Computed values

With r2SCAN+rVV10, we obtain for the (110) face of tetragonal Co4Pt5Zn [No. 123] (film thickness 5.7 Å) (remark: doubtful: it includes the strain energy of another functional's geometry) a surface energy of 2.41 J/m². With HSE06, we obtain for the (11-20) face of hexagonal TiZnGa [No. 187] (film thickness 16.7 Å) (remark: doubtful: it includes the strain energy of another functional's geometry) a surface energy of 1.45 J/m². Calculations on the (11-20) face of rhombohedral BaPt3 [No. 166] (film thickness 4.5 Å) with PET-OMat-S (machine-learned potential) yield a surface energy of 1.18 J/m². With r²SCAN, we obtain for the (11-20) surface of NiAgCu2 [R-3m] (6.6 Å film) a surface energy of 1.46 J/m². Calculations on the (001) surface of CrIr3 [Pmmn] (9.3 Å film) with r²SCAN yield a surface energy of 3.06 J/m². Calculations on the (110) face of tetragonal Zr4RuRh [No. 123] (film thickness 9.3 Å) with LDA (remark: doubtful: it includes the strain energy of another functional's geometry) yield a surface energy of 1.93 J/m². With PBEsol, we obtain for the (100) face of orthorhombic Mg2Zn3S5 [No. 44] (film thickness 3.9 Å) a surface energy of 0.47 J/m². Calculations on the (110) surface of Ir3Ni7 [C2/m] (10.4 Å film) with PBEsol yield a surface energy of 2.84 J/m².